First-principles data

methylated amorphous SiO2 with 2.8 Si-CH3/nm² and 1.4 OH/nm² (model of SiOCH), reaction [C4H10O3Si]H* + RuO4 → [C4H10O3Si]ORuO2(OH)* at a full inhibitor layer of butyltrihydroxysilane (bound by Si(nBu)(OH)3 → SiC4H11O3* + H*; 2.8 per nm²), 1.45 nm² cell | optB88-vdW//r2SCAN+rVV10 (remark: not checked against measurements; one patch of a glass that a learned potential made; the slab may have a lower form) | ΔE, separated reactants → adsorbed products -0.90 eV
single Ir atom adsorbed on Co(10-10) | r2SCAN+rVV10 (remark: this method missed its lab check on barriers; the saddle is unconfirmed) | ΔE_hop, easy direction 0.145 eV
ordered Hf0.5Zr0.5O2 (space group Pc), complex formed by hydrogen at an interstitial site and a native oxygen interstitial, polar orthorhombic phase, Hf and Zr in alternate (001) planes, charge +1, at a 3-fold site of O, C1 symmetry, atom: the defect's H, with 1 O and 1 Hf as neighbours | r²SCAN | ∠O–H–Hf 61 deg | H···A distance (A = nearest acceptor faced by O–H, here O) 2.12 Å | donor–acceptor distance d(O···O) for the closest acceptor faced by O–H 2.72 Å | angle at H between the donor O and the nearest acceptor (O) that the O-H group faces 119 deg
amorphous-phase Ga2O3, O atom (bonded to 3 Ga at 1.85 to 1.95 Å), defect-free, quenched sample 3 | r²SCAN (remark: such values missed their lab check; a learned potential made the glass) | ¹⁷O QCC (C_Q) 6.07 MHz | EFG asymmetry parameter η 0.27
aqueous cleavage of the Si-O bond of SiF2-O in the ring SiF2O(SiH2O)2 (a cluster model of strained SiO2) by acid hydrolysis with H3O⁺, 3 further explicit waters, etchant at 1 mol/L, associative path | ωB97M-V/C-PCM//B3LYP-D4 (remark: this method missed its lab check; in ωB97M-V/SMD it lies below a neighboring minimum, so is no barrier from that side; probably too high, as the hydronium must stay beside the bond) | G(TS1) − G(separated reactants) for Si–O formation at 25 °C 79.6 kJ mol⁻¹ | Gibbs free energy change from the isolated reactants to the third transition state (coupled Si-O cleavage and H transfer) at 25 °C 75.0 kJ mol⁻¹
gaseous TaMe4, name: tetramethyltantalum | ωB97X-D3(BJ) (remark: a structure keeps a stray imaginary mode) | central atom–ligand distance d(Ta–C) 2.153 Å | narrowest C–Ta–C angle 105 deg | widest angle at tantalum between two Ta–C bonds 120 deg
HCl-modified H:Si(100)-(2×1) (5.1 added HCl/nm², originally one H per dimer atom), recoil ejection of SiCl3 from the surface, kick along the outward normal to the group SiCl3 as a whole, which has 1 Si-Si bond to the surface and whose Si lies 1.07 Å below the highest atom, 1.18 nm² cell at 0 K | RPBE on r2SCAN geometries (remark: the same calculation in r2SCAN missed its lab check on differences between elements' cohesive energies) | unrelaxed removal energy of neutral SiCl3 (all atoms fixed) 2.35 eV
gas-phase dissociative electron attachment e⁻ + HfCl(OEt) → Hf(OEt) + Cl⁻ | ωB97M-V//ωB97X-D3(BJ) (remark: not checked against measurements; the spin-orbit correction may lower a closed shell slightly too much) | 0 K thermochemical threshold energy 1.67 eV
m-HfO2, complex formed by silicon substituting for hafnium and tin substituting for hafnium, charge +1, C1 symmetry, local vibrational mode: the highest of 3, mainly a stretch of O-Si | HSE06 at r2SCAN's lattice (remark: its lab check passed, but had no case like this) | harmonic vibrational frequency 934 1/cm
surface-bound Al(N(CH3)2)Cl2 on RhAl (110), Al/Rh-terminated | r2SCAN+rVV10//rev-vdW-DF2 (remark: the same calculation in rev-vdW-DF2 missed its lab check) | binding energy to the surface (negative if bound) -2.60 eV | formation energy (reference states: Al(s), CH4(g), NH3(g), HCl(g), H2(g)) -2.98 eV
C (space group Fd-3m), in shear on (111) along [-1-12], other stresses relaxed | r²SCAN | min. C-C distance at max. stress (neighbors defined at zero strain) 1.44 Å | maximum C-C distance at maximum stress among pairs that are neighbors at zero strain 1.71 Å
amorphous TiO2 with 4.1 OH per nm², reaction [C2H3O2]* + Ru(tmm)(CO)3 → [C2H3O2]Ru(tmm)(CO)2* + CO (Ru(tmm)(CO)3 = tricarbonyl(trimethylenemethane)ruthenium) at a full inhibitor layer of acetic acid (bound by AcOH + OH* → C2H3O2* + H2O; 4.1 per nm²), less one molecule per cell,, 1.46 nm² cell, gas at 10 Pa | transition-state theory on HSE06-D3(BJ)//r2SCAN+rVV10 (remark: not checked against measurements; an unconfirmed saddle; one patch of a glass that a learned potential made; with estimated vibrations) | log10 of the net turnover frequency in s⁻¹ at 150 °C, neglecting competing reactions -15.5 | log10 of the net turnover frequency in s⁻¹ at 250 °C, neglecting competing reactions -12.8 | log10 of the net turnover frequency in s⁻¹ at 350 °C, neglecting competing reactions -10.9
Si4O5N2/Si(001) stack, O atom (bonded to 2 Si at 1.63 Å with an angle of 154°; 4.5 Å into the amorphous Si4O5N2 from the interface) in a stack | HSE06 (remark: one small model of the interface) | ground-state O partial charge from intrinsic atomic orbitals -0.92 e
wurtzite GaN alloyed with Sb at 33.3% of the cation sites, stress-free, one quasi-random Ga32Sb16N48 cell, single domain | r2SCAN+rVV10 (remark: this method missed its lab check; functionals disagree widely) | piezoelectric coefficient d33 -12.1 pm/V | d33,f with in-plane substrate clamping, along c -10.82 pm/V
TaCpN adsorbed on N-terminated ε-TaN(10-11) | rev-vdW-DF2 (remark: this method missed its lab check) | formation energy relative to Ta(s), CH4(g), NH3(g) and H2(g) 2.52 eV
interstitial H2 molecule in amorphous In-Ga-Zn oxide (In:Ga:Zn = 5:1:3), mean over sites beside voids | HISS (remark: a learned potential made the glass; not checked against measurements) | minimum energy barrier for a single hop from H2 to one H on a metal atom plus a hydroxyl, charge 0 0.55 eV | lowest single-hop diffusion barrier for H2 (q = 0) 1.24 eV
adsorbed NH3 on Mo(110) (cyclopentadienyl precoverage 2.3 nm⁻²), 1.75 nm² cell | RPBE//rev-vdW-DF2 (remark: the same calculation in rev-vdW-DF2 missed its lab check on clean surfaces; the clean surface's cell may differ in width) | coverage-induced change in adsorption energy from the clean surface (positive if weaker) 0.53 eV
amorphous-phase In2O3, O atom (bonded to 4 In; 3.01 Å from the defect) at an O vacancy holding one H (charge -1; as H on metal; the missing O was bonded to 3 In; nearest metals In at 1.4 Å, In at 1.9 Å, In at 2.3 Å, In at 3.1 Å and In at 3.8 Å) | LAK on r2SCAN geometries (remark: such values missed their lab check; a learned potential made the glass; metals trap two of the electrons, and in HSE06 such forms are almost never as stable as charge +1) | ¹⁷O QCC (C_Q) -1.02 MHz
IrSi (space group Pnma), (011) surface, outer planes as cut: Ir2/Ir2/Si2/Si2 at depths of 0.0/0.3/1.1/2.1 Å, axes: 5.6 × 3.3 × 6.3 Å | optB88-vdW//rev-vdW-DF2 (remark: not checked against measurements) | surface energy σ (at mid-range chemical potentials) 2.8 J m⁻²
gaseous GeH2(tBu)⁻, singlet, anion of: (tert-butyl)dihydridogermanium | ωB97X-D3(BJ) | zero-point energy EZP 3.644 eV
GaAs (space group F-43m), boron on a gallium site at an antiphase domain boundary lying on (110), after sliding sideways from the ideal structure, charge 0, relative to its site in the bulk | PBEsol on rescaled r2SCAN geometries (VASP) (remark: not checked against measurements; the reference site may not be converged) | segregation energy at a site with 1 gallium and 3 arsenic neighbours, 0.9 Å from the fault centre -0.198 eV | E_site at d = 3.0 Å from the fault center (next to 4 As) 0.088 eV
gas-phase reaction Rh(thd)(CO)2 → Rh(thd)(CO) + CO, thd: 2,2,6,6-tetramethyl-3,5-heptanedionato | a collision-limit estimate on ωB97M(2)//PBE0-D3(BJ) (remark: not checked against measurements) | log10(k∞,max/s⁻¹) at 200 °C -6.3 | log10(k∞,max/s⁻¹) at 300 °C -2.0 | log10(k∞,max/s⁻¹) at 400 °C 1.1
aqueous equilibrium [CeCl(H2O)7]²⁺ + Cl⁻ ⇌ [CeCl2(H2O)7]⁺ | r2SCAN-D4/SMD//B3LYP-D4 with no outer waters (remark: the same calculation in ωB97M-V/SMD missed its lab check; the method's mean absolute error on like measurements is 8.8 log units; Ce's f orbital was held fixed, which can move it by several kJ/mol) | base-10 logarithm of the binding constant K at 25 °C 4.8
low-density a-InGaZnO4 (ρ = 5.24 g/cm³), O atom (bonded to 3 In; 3.18 Å from the defect) at interstitial H (charge -1; as a hydroxyl; nearest metals Zn at 2.5 Å, In at 2.7 Å, In at 2.7 Å, Zn at 3.1 Å and In at 3.3 Å) | LAK on r2SCAN geometries (remark: such values missed their lab check; a learned potential made the glass; it may ionize in a larger cell; metals trap two of the electrons, and in HSE06 such forms are almost never as stable as charge +1; includes a lasting rearrangement of the glass) | ¹⁷O QCC (C_Q) 4.74 MHz